Simulation summary

| compound | system | functional | closest bonding distance of adsorbate Zr to surface Mo [Å] |
|---|---|---|---|
| Zr(NMe2)4 adsorbed on bare Mo(110) | non-dissociative adsorption, θ = 0.89 nm⁻² | rev-vdW-DF2 | 2.97 |